Simulation summary

At the DFT-r2SCAN level, rhombohedral Ga2Al5P4As3 in #160 (on the lattice of In2Al5P4As3) shows an orientationally averaged effective hole mass (harmonic average) of 0.245 mₑ. At the SCAN level, orthorhombic Al4GeO4 in #36 shows a computed band gap of 2.93 eV. According to DFT-PBEsol, monoclinic NaFeCr2O8 in #12 has a formation energy of -1.73 eV atom⁻¹. At the AM05 level, bct In (+1% uniaxial strain along [001]) shows a density of states N(E) averaged over approximately EF ± 0.2 eV of 0.420 states/eV per atom and an average Fermi velocity of 15.56 10⁵ m/s.